DFT results

When MgZnCd2Se4 (Pc) (2 + 2 superlattice) is calculated with DFT (PBE), the average distance from Mg to its 4 nearest neighbors is 2.623 angstrom and the average distance from Zn to its 4 nearest neighbors is 2.517 angstrom. We ran DFT (PBE) on SrMgZnN$_2$ (P2/m) (superlattice, 1/1 stacking) and found that its average distance from Mg to its 4 nearest neighbors is 2.173 angstrom and its average distance from Zn to its 4 nearest neighbors is 2.191 angstrom.